Calculated properties

tungstenite (WS₂) [P6₃/mmc], Ar interstitial (Arᵢ), chemical potentials referenced to the elemental phases | HSE06 (remark: a lower state may be missing; not checked against measurements) | defect formation enthalpy with the Fermi energy at midgap: 4.16 eV | stable charge state q at midgap E_F: 0.00 e | E_form at the VBM (q = 0): 4.16 eV
Hf₂Si₂O₅N₂ in non-crystalline form, reaction Hf-N + H2O → Hf-OH + H-N of one molecule with one Hf-N bond, for a single site chosen for its low-energy transition state, bond length 2.01 Å, the Hf under attack bound to 3 O and 2 N and the departing N to 4 Hf, Hf–N–Hf angles to the bond 96°, 103° and 151° | r2SCAN+rVV10 (remark: a learned potential made the glass; other bonds change too) | zero-point energy correction to the pre-reaction complex energy (relative to the free gas and the empty glass): 0.11 eV
reaction iPr-amd* → CH3CH(CH3)NCCH3* + CH3CH(CH3)N* on Al-terminated θ-CuAl2(001), iPr-amd: N,N'-diisopropylacetamidinate | rev-vdW-DF2 (remark: this method missed its lab check) | forward activation barrier from the adsorbed reactant: 0.38 eV
oxygen atom transfer from adsorbed RuO(Me-amd) to the Ru(101̄5) surface leaving adsorbed Ru(Me-amd), Me-amd: N,N'-dimethylacetamidinate | harmonic transition-state theory on r2SCAN+rVV10//rev-vdW-DF2 (remark: the same calculation in rev-vdW-DF2 missed its lab check on barriers) | log₁₀ of the forward rate constant k_f (s⁻¹) at 200 °C: 7.1 | log₁₀ of the forward rate constant k_f (s⁻¹) at 300 °C: 8.1 | log₁₀ of the forward rate constant k_f (s⁻¹) at 400 °C: 8.8 | log10 of the site-normalized backward rate constant in s⁻¹ at unit coverages, 300 °C: 4.5